Relaxed structures from a DFT study of these cases, among others:
- a parallel bilayer of CdI2-type ZnBr2 on ZrSe2 in AbC AbC stacking; sites lettered from the bottom, anions in capitals, strained to a common lattice
- a parallel bilayer of CdI2-type ZnBr2 on ZrSe2 in AbC BcA stacking; sites lettered from the bottom, anions in capitals, strained to a common lattice
- a parallel bilayer of CdI2-type ZnBr2 on ZrSe2 midway between AbC AbC and AbC BcA stacking; sites lettered from the bottom, anions in capitals, strained to a common lattice
- a parallel bilayer of CdI2-type ZnBr2 on ZrSe2 in AbC CaB stacking; sites lettered from the bottom, anions in capitals, strained to a common lattice
- a parallel bilayer of CdI2-type ZnBr2 on ZrSe2 sliding from AbC AbC to AbC BcA stacking; sites lettered from the bottom, anions in capitals, strained to a common lattice
- a parallel bilayer of CdI2-type ZnBr2 on ZrSe2 with its upper layer shifted 1/6 of the cell's long diagonal from AbC CaB stacking; sites lettered from the bottom, anions in capitals, strained to a common lattice
- a parallel bilayer of CdI2-type ZnBr2 on ZrSe2 with its upper layer shifted 5/12 of the cell's long diagonal from AbC CaB stacking; sites lettered from the bottom, anions in capitals, strained to a common lattice
- a parallel bilayer of CdI2-type ZnBr2 on ZrSe2 with its upper layer shifted 7/12 of the cell's long diagonal from AbC CaB stacking; sites lettered from the bottom, anions in capitals, strained to a common lattice

They can include metastable forms, forms that only their symmetry keeps from distorting, and reference structures, such as a clean host or a free molecule. Many lattices were held, and may come from another functional.

A free-standing sheet (2 Br and 1 Zn atoms), relaxed in r2SCAN+rVV10:
3
Lattice="3.2595 -1.8819 0 3.2595 1.8819 0 0 0 17" pbc="T T F"
Br 0 0 7.034
Zn 2.173 0 8.5
Br 4.346 0 9.966

A free-standing sheet (2 Br, 2 Se, 1 Zn and 1 Zr atoms), relaxed in r2SCAN+rVV10:
6
Lattice="3.2595 -1.8819 0 3.2595 1.8819 0 0 0 24" pbc="T T F"
Se 0 0 7.055
Zr 2.173 0 8.635
Se 4.346 0 10.215
Br 4.346 0 14.014
Zn 0 0 15.48
Br 2.173 0 16.945

A free-standing sheet (2 Br, 2 Se, 1 Zn and 1 Zr atoms), relaxed in r2SCAN+rVV10 with the layers' lateral shift held:
6
Lattice="3.2595 -1.8819 0 3.2595 1.8819 0 0 0 24" pbc="T T F"
Se 0.001 0 7.184
Zr 2.176 0 8.765
Se 4.342 0 10.344
Br 5.457 0 13.884
Zn 1.073 0 15.351
Br 3.249 0 16.817

A free-standing sheet (2 Br, 2 Se, 1 Zn and 1 Zr atoms), relaxed in r2SCAN+rVV10:
6
Lattice="3.2595 -1.8819 0 3.2595 1.8819 0 0 0 24" pbc="T T F"
Se 0 0 7.361
Zr 2.173 0 8.942
Se 4.346 0 10.522
Br 0 0 13.709
Zn 2.173 0 15.173
Br 4.346 0 16.639

A free-standing sheet (2 Br, 2 Se, 1 Zn and 1 Zr atoms), relaxed in r2SCAN+rVV10 with the layers' lateral shift held:
6
Lattice="3.2595 -1.8819 0 3.2595 1.8819 0 0 0 24" pbc="T T F"
Se 0 0 7.327
Zr 2.171 0 8.908
Se 4.348 0 10.488
Br 0.527 0 13.742
Zn 2.728 0 15.207
Br 4.894 0 16.673

A free-standing sheet (2 Br, 2 Se, 1 Zn and 1 Zr atoms), relaxed in r2SCAN+rVV10 with the layers' lateral shift held:
6
Lattice="3.2595 -1.8819 0 3.2595 1.8819 0 0 0 24" pbc="T T F"
Se 0 0 7.293
Zr 2.172 0 8.873
Se 4.347 0 10.454
Br 1.076 0 13.776
Zn 3.266 0 15.241
Br 5.436 0 16.707

A free-standing sheet (2 Br, 2 Se, 1 Zn and 1 Zr atoms), relaxed in r2SCAN+rVV10 with the layers' lateral shift held:
6
Lattice="3.2595 -1.8819 0 3.2595 1.8819 0 0 0 24" pbc="T T F"
Se 0.001 0 7.299
Zr 2.173 0 8.88
Se 4.345 0 10.461
Br 1.631 0 13.769
Zn 3.802 0 15.235
Br 5.975 0 16.7

A free-standing sheet (2 Br, 2 Se, 1 Zn and 1 Zr atoms), relaxed in r2SCAN+rVV10:
6
Lattice="3.2595 -1.8819 0 3.2595 1.8819 0 0 0 24" pbc="T T F"
Se 0 0 7.322
Zr 2.173 0 8.902
Se 4.346 0 10.483
Br 2.173 0 13.747
Zn 4.346 0 15.212
Br 0 0 16.678

A free-standing sheet (2 Br, 2 Se, 1 Zn and 1 Zr atoms), relaxed in r2SCAN+rVV10 with the layers' lateral shift held:
6
Lattice="3.2595 -1.8819 0 3.2595 1.8819 0 0 0 24" pbc="T T F"
Se 6.518 0 7.175
Zr 2.17 0 8.756
Se 4.35 0 10.335
Br 3.239 0 13.893
Zn 5.446 0 15.36
Br 1.094 0 16.825

A free-standing sheet (2 Br, 2 Se, 1 Zn and 1 Zr atoms), relaxed in rev-vdW-DF2:
6
Lattice="3.2551 -1.8793 0 3.2551 1.8793 0 0 0 24" pbc="T T F"
Se 0 0 7.056
Zr 2.17 0 8.651
Se 4.34 0 10.245
Br 4.34 0 13.966
Zn 0 0 15.456
Br 2.17 0 16.945

A free-standing sheet (2 Br, 2 Se, 1 Zn and 1 Zr atoms), relaxed in rev-vdW-DF2 with the layers' lateral shift held:
6
Lattice="3.2551 -1.8793 0 3.2551 1.8793 0 0 0 24" pbc="T T F"
Se 0.001 0 7.181
Zr 2.174 0 8.776
Se 4.336 0 10.37
Br 5.45 0 13.841
Zn 1.077 0 15.332
Br 3.237 0 16.82

A free-standing sheet (2 Br, 2 Se, 1 Zn and 1 Zr atoms), relaxed in rev-vdW-DF2:
6
Lattice="3.2551 -1.8793 0 3.2551 1.8793 0 0 0 24" pbc="T T F"
Se 0 0 7.357
Zr 2.17 0 8.953
Se 4.34 0 10.548
Br 0 0 13.666
Zn 2.17 0 15.154
Br 4.34 0 16.642

A free-standing sheet (2 Br, 2 Se, 1 Zn and 1 Zr atoms), relaxed in rev-vdW-DF2 with the layers' lateral shift held:
6
Lattice="3.2551 -1.8793 0 3.2551 1.8793 0 0 0 24" pbc="T T F"
Se 0 0 7.321
Zr 2.168 0 8.916
Se 4.342 0 10.511
Br 0.526 0 13.702
Zn 2.718 0 15.191
Br 4.894 0 16.679

A free-standing sheet (2 Br, 2 Se, 1 Zn and 1 Zr atoms), relaxed in rev-vdW-DF2 with the layers' lateral shift held:
6
Lattice="3.2551 -1.8793 0 3.2551 1.8793 0 0 0 24" pbc="T T F"
Se 0 0 7.287
Zr 2.169 0 8.882
Se 4.341 0 10.477
Br 1.076 0 13.736
Zn 3.258 0 15.225
Br 5.431 0 16.713

A free-standing sheet (2 Br, 2 Se, 1 Zn and 1 Zr atoms), relaxed in rev-vdW-DF2 with the layers' lateral shift held:
6
Lattice="3.2551 -1.8793 0 3.2551 1.8793 0 0 0 24" pbc="T T F"
Se 0.001 0 7.29
Zr 2.17 0 8.885
Se 4.339 0 10.481
Br 1.628 0 13.732
Zn 3.798 0 15.221
Br 5.967 0 16.709

A free-standing sheet (2 Br, 2 Se, 1 Zn and 1 Zr atoms), relaxed in rev-vdW-DF2:
6
Lattice="3.2551 -1.8793 0 3.2551 1.8793 0 0 0 24" pbc="T T F"
Se 0 0 7.309
Zr 2.17 0 8.903
Se 4.34 0 10.5
Br 2.17 0 13.713
Zn 4.34 0 15.204
Br 0 0 16.691

A free-standing sheet (2 Br, 2 Se, 1 Zn and 1 Zr atoms), relaxed in rev-vdW-DF2 with the layers' lateral shift held:
6
Lattice="3.2551 -1.8793 0 3.2551 1.8793 0 0 0 24" pbc="T T F"
Se 6.509 0 7.172
Zr 2.168 0 8.767
Se 4.344 0 10.361
Br 3.237 0 13.851
Zn 5.431 0 15.341
Br 1.098 0 16.829

A free-standing sheet (2 Br, 2 Se, 1 Zn and 1 Zr atoms), relaxed in optB86b-vdW:
6
Lattice="3.2488 -1.8757 0 3.2488 1.8757 0 0 0 24" pbc="T T F"
Se 0 0 7.056
Zr 2.166 0 8.654
Se 4.332 0 10.251
Br 4.332 0 13.967
Zn 0 0 15.457
Br 2.166 0 16.945

A free-standing sheet (2 Br, 2 Se, 1 Zn and 1 Zr atoms), relaxed in optB86b-vdW with the layers' lateral shift held:
6
Lattice="3.2488 -1.8757 0 3.2488 1.8757 0 0 0 24" pbc="T T F"
Se 0.001 0 7.179
Zr 2.169 0 8.777
Se 4.327 0 10.374
Br 5.44 0 13.843
Zn 1.075 0 15.334
Br 3.231 0 16.822

A free-standing sheet (2 Br, 2 Se, 1 Zn and 1 Zr atoms), relaxed in optB86b-vdW:
6
Lattice="3.2488 -1.8757 0 3.2488 1.8757 0 0 0 24" pbc="T T F"
Se 0 0 7.352
Zr 2.166 0 8.951
Se 4.332 0 10.549
Br 0 0 13.671
Zn 2.166 0 15.159
Br 4.332 0 16.647

A free-standing sheet (2 Br, 2 Se, 1 Zn and 1 Zr atoms), relaxed in optB86b-vdW with the layers' lateral shift held:
6
Lattice="3.2488 -1.8757 0 3.2488 1.8757 0 0 0 24" pbc="T T F"
Se 0 0 7.317
Zr 2.164 0 8.915
Se 4.334 0 10.513
Br 0.525 0 13.706
Zn 2.713 0 15.195
Br 4.884 0 16.683

A free-standing sheet (2 Br, 2 Se, 1 Zn and 1 Zr atoms), relaxed in optB86b-vdW with the layers' lateral shift held:
6
Lattice="3.2488 -1.8757 0 3.2488 1.8757 0 0 0 24" pbc="T T F"
Se 0 0 7.284
Zr 2.165 0 8.882
Se 4.332 0 10.48
Br 1.075 0 13.739
Zn 3.251 0 15.228
Br 5.42 0 16.716

A free-standing sheet (2 Br, 2 Se, 1 Zn and 1 Zr atoms), relaxed in optB86b-vdW with the layers' lateral shift held:
6
Lattice="3.2488 -1.8757 0 3.2488 1.8757 0 0 0 24" pbc="T T F"
Se 0.001 0 7.286
Zr 2.166 0 8.884
Se 4.331 0 10.483
Br 1.625 0 13.737
Zn 3.79 0 15.226
Br 5.956 0 16.714

A free-standing sheet (2 Br, 2 Se, 1 Zn and 1 Zr atoms), relaxed in optB86b-vdW:
6
Lattice="3.2488 -1.8757 0 3.2488 1.8757 0 0 0 24" pbc="T T F"
Se 0 0 7.306
Zr 2.166 0 8.903
Se 4.332 0 10.502
Br 2.166 0 13.717
Zn 4.332 0 15.207
Br 0 0 16.694

A free-standing sheet (2 Br, 2 Se, 1 Zn and 1 Zr atoms), relaxed in optB86b-vdW with the layers' lateral shift held:
6
Lattice="3.2488 -1.8757 0 3.2488 1.8757 0 0 0 24" pbc="T T F"
Se 6.496 0 7.169
Zr 2.163 0 8.767
Se 4.335 0 10.365
Br 3.23 0 13.853
Zn 5.42 0 15.343
Br 1.096 0 16.831

A free-standing sheet (2 Se and 1 Zr atoms), relaxed in LDA:
3
Lattice="3.1917 -1.8427 0 3.1917 1.8427 0 0 0 18" pbc="T T F"
Se 0 0 7.415
Zr 2.128 0 9
Se 4.256 0 10.585

A free-standing sheet (2 Br, 2 Se, 1 Zn and 1 Zr atoms), relaxed in LDA:
6
Lattice="3.1917 -1.8427 0 3.1917 1.8427 0 0 0 24" pbc="T T F"
Se 0 0 7.147
Zr 2.128 0 8.732
Se 4.256 0 10.318
Br 4.256 0 13.95
Zn 0 0 15.403
Br 2.128 0 16.854

A free-standing sheet (2 Br, 2 Se, 1 Zn and 1 Zr atoms), relaxed in LDA with the layers' lateral shift held:
6
Lattice="3.1917 -1.8427 0 3.1917 1.8427 0 0 0 24" pbc="T T F"
Se 0 0 7.276
Zr 2.13 0 8.862
Se 4.253 0 10.448
Br 5.337 0 13.821
Zn 1.058 0 15.274
Br 3.18 0 16.725

A free-standing sheet (2 Br, 2 Se, 1 Zn and 1 Zr atoms), relaxed in LDA:
6
Lattice="3.1917 -1.8427 0 3.1917 1.8427 0 0 0 24" pbc="T T F"
Se 0 0 7.471
Zr 2.128 0 9.057
Se 4.256 0 10.645
Br 0 0 13.625
Zn 2.128 0 15.078
Br 4.256 0 16.528

A free-standing sheet (2 Br, 2 Se, 1 Zn and 1 Zr atoms), relaxed in LDA with the layers' lateral shift held:
6
Lattice="3.1917 -1.8427 0 3.1917 1.8427 0 0 0 24" pbc="T T F"
Se 0 0 7.434
Zr 2.126 0 9.02
Se 4.258 0 10.607
Br 0.517 0 13.662
Zn 2.665 0 15.116
Br 4.798 0 16.566

A free-standing sheet (2 Br, 2 Se, 1 Zn and 1 Zr atoms), relaxed in LDA with the layers' lateral shift held:
6
Lattice="3.1917 -1.8427 0 3.1917 1.8427 0 0 0 24" pbc="T T F"
Se 0 0 7.391
Zr 2.127 0 8.977
Se 4.257 0 10.565
Br 1.054 0 13.705
Zn 3.195 0 15.158
Br 5.325 0 16.609

A free-standing sheet (2 Br, 2 Se, 1 Zn and 1 Zr atoms), relaxed in LDA with the layers' lateral shift held:
6
Lattice="3.1917 -1.8427 0 3.1917 1.8427 0 0 0 24" pbc="T T F"
Se 0 0 7.392
Zr 2.128 0 8.977
Se 4.255 0 10.566
Br 1.595 0 13.704
Zn 3.724 0 15.158
Br 5.852 0 16.608

A free-standing sheet (2 Br, 2 Se, 1 Zn and 1 Zr atoms), relaxed in LDA:
6
Lattice="3.1917 -1.8427 0 3.1917 1.8427 0 0 0 24" pbc="T T F"
Se 0 0 7.412
Zr 2.128 0 8.996
Se 4.256 0 10.586
Br 2.128 0 13.684
Zn 4.256 0 15.138
Br 0 0 16.588

A free-standing sheet (2 Br, 2 Se, 1 Zn and 1 Zr atoms), relaxed in LDA with the layers' lateral shift held:
6
Lattice="3.1917 -1.8427 0 3.1917 1.8427 0 0 0 24" pbc="T T F"
Se 6.383 0 7.263
Zr 2.127 0 8.848
Se 4.257 0 10.434
Br 3.181 0 13.834
Zn 5.323 0 15.287
Br 1.071 0 16.738

A free-standing sheet (2 Br, 2 Se, 1 Zn and 1 Zr atoms), relaxed in r2SCAN+rVV10 with the layers' lateral shift held:
6
Lattice="3.2595 -1.8819 0 3.2595 1.8819 0 0 0 24" pbc="T T F"
Se 3.26 1.88 7.24
Zr 2.172 -0.002 8.821
Se 4.346 0.004 10.401
Br 1.079 0.458 13.829
Zn 3.265 0.474 15.294
Br 5.435 0.48 16.76
